Calculated properties

We ran rev-vdW-DF2 on a bismuth dopant on an antimony site (10-fold site) in Ni5Sb2 (#2) (1 in 8) (remark: doubtful: it includes the strain energy of another functional's geometry) and found that its substitution energy is 1.1 eV.

We ran HISS on a (11-20)-oriented BeCdSSe surface (#156) (5.7 Å film) and found that its ionization energy is 6.6 eV.

We ran GGA-PBEsol on a (110)-oriented Sc5S2 surface (#15) (11.0 Å film) and found that its surface energy is 1.4 J/m2.

We ran LDA on Mo2AsP2 (#8) (remark: doubtful: it includes the strain energy of another functional's geometry) and found that its formation energy is -0.5 eV/atom.

We ran r2SCAN+rVV10 on Hf4CoBi2 (#140) and found that its density of states within about 0.4 eV of the Fermi level is 0.669 states/eV per atom.

We ran PET-MAD-S 1.6 (machine-learned potential) on AgCuSn (#216) and found that its longitudinal speed of sound in a polycrystal is 3.536 km/s, its transverse speed of sound in a polycrystal is 1.534 km/s and its elastic Debye temperature is 192.6 K.

When the (100) surface of Pb4SnTe5 (Immm) (4.5 Å film) is calculated with HSE03, the ionization energy is 4.8 eV.

When ZrNb2N3 (#187) is calculated with r²SCAN, the density of states within about 0.4 eV of the Fermi level is 0.295 states/eV per atom.

We ran SG4 on Mg2AlGa3O8 (#166) and found that its static dielectric constant is 10.

When a (110)-oriented antifluorite lithium sulphide surface (#225) (10.1 Å film) is calculated with r²SCAN, the surface energy is 0.6 J/m2.

When NbNi2Al3 (#123) is calculated with WC (remark: without LO-TO splitting), the highest zone-center phonon frequency is 369 cm-1.

We ran BEEF-vdW on the (110) surface of HfZr4Zn (P4/mmm) (6.6 Å film) and found that its work function is 4.1 eV.